Calculations on a Ga atom (bonded to 4 O; 3.43 Å from the defect) at interstitial H (charge -1; as H on metal; nearest metals Ga at 1.5 Å, Ga at 2.5 Å, Zn at 2.8 Å, Ga at 3.3 Å and Ga at 3.4 Å) in amorphous InGaZnO4 of low density (5.53 g/cm³) with HSE06 on r2SCAN geometries (remark: such values missed their lab check; a learned potential made the glass; usually not the lowest form at this charge; includes a lasting rearrangement of the glass) yield a ⁷¹Ga QCC (C_Q) of 16.3 MHz.